compound	space group	case	functional	result
Zn(C<sub>2</sub>NF<sub>3</sub>)<sub>2</sub>(AsF<sub>6</sub>)<sub>2</sub>	P2<sub>1</sub>/c	-	HSE06	calculated layer band gap 8.16 eV
Ni3ZnB2	C2/m	(100) surface, ending in Ni over B	r2SCAN	tensile surface stress averaged over directions 2.6 N/m